Computed values

| Compound | System | Theory | Remark | Result |
|---|---|---|---|---|
| acid dissociation [MoO(H$_{2}$O)$_{5}$]²⁺ ⇌ [Mo(OH)$_{3}$(H$_{2}$O)$_{3}$]⁺ + H⁺ in water | - | LC-ωPBE-D3(BJ)/SMD//B3LYP-D4 with no outer waters and a literature proton hydration energy | the same calculation in ωB97M-V/SMD missed its lab check; the method's mean absolute error on like measurements is 4.1 log units | acid ionization constant (pK_a) at 25 °C 0.2 |
| aqueous-phase deprotonation step [Ge(HO$_{2}$)(OH)$_{3}$(H$_{2}$O)] → [Ge(HO$_{2}$)(OH)$_{4}$]⁻ + H⁺ | ligand, in any protonation state: peroxide | ωB97M-V/SMD//B3LYP-D4 with 12 explicit outer waters | this method missed its lab check; the method's mean absolute error on like measurements is 1.6 log units | acid ionization constant (pK_a) at 25 °C 4.7; ΔG°_rxn(25 °C) 27.0 kJ mol⁻¹ |
| formation of [In(C$_{2}$O$_{4}$)(H$_{2}$O)$_{4}$]⁺(aq) from [In(C$_{2}$HO$_{4}$)(H$_{2}$O)$_{6}$]²⁺(aq) with release of H⁺ and 2 H$_{2}$O into solution | ligand, in any protonation state: oxalate | PBE0-D3(BJ)/SMD//B3LYP-D4 with 12 explicit outer waters | the same calculation in ωB97M-V/SMD missed its lab check; the method's mean absolute error on like measurements is 2.2 log units | acid ionization constant (pK_a) at 25 °C -10.3 |
| aqueous protolysis reaction [Y(H$_{2}$O)$_{8}$]³⁺ ⇄ [Y(OH)(H$_{2}$O)$_{7}$]²⁺ + H⁺ | - | ωB97M-V/SMD//B3LYP-D4 with no outer waters and a literature proton hydration energy | this method missed its lab check; the method's mean absolute error on like measurements is 4.1 log units | acid ionization constant (pK_a) at 25 °C 6.8; ΔG°_rxn(25 °C) 38.9 kJ mol⁻¹ |
| the aqueous equilibrium H2SO4 ⇌ HSO4⁻ + H⁺ | ligand, in any protonation state: sulfate | LC-ωPBE-D3(BJ)/SMD//B3LYP-D4 with no outer waters and a literature proton hydration energy | the same calculation in ωB97M-V/SMD missed its lab check; the method's mean absolute error on like measurements is 3.8 log units | acid ionization constant (pK_a) at 25 °C -8.6 |
| dissociation of [Ag(C$_{2}$H$_{3}$N$_{3}$)(H$_{2}$O)$_{2}$]⁺ into [Ag(C$_{2}$H$_{2}$N$_{3}$)(H$_{2}$O)], H$_{2}$O and H⁺ in water | ligand, in any protonation state: 1,2,4-triazole | DLPNO-CCSD(T)/CBS//B3LYP-D4 plus ωB97M-V/SMD solvation with no outer waters and a literature proton hydration energy | the same calculation in ωB97M-V/SMD missed its lab check; the method's mean absolute error on like measurements is 4.4 log units | acid ionization constant (pK_a) at 25 °C 6.8 |
| aqueous-phase conversion of [Co(HSO$_{4}$)(H$_{2}$O)$_{5}$]⁺ to [Co(SO$_{4}$)(H$_{2}$O)$_{5}$] with release of H⁺ | ligand, in any protonation state: sulfate | r2SCAN-D4/SMD//B3LYP-D4 with 12 explicit outer waters | the same calculation in ωB97M-V/SMD missed its lab check; the method's mean absolute error on like measurements is 2.6 log units | acid ionization constant (pK_a) at 25 °C -3.3 |
| the aqueous equilibrium [Au(H2O)2]⁺ ⇌ [Au(OH)(H2O)] + H⁺ | - | DLPNO-CCSD(T)/CBS//B3LYP-D4 plus ωB97M-V/SMD solvation with no outer waters and a literature proton hydration energy | the same calculation in ωB97M-V/SMD missed its lab check; the method's mean absolute error on like measurements is 4.4 log units | acid ionization constant (pK_a) at 25 °C 1.5 |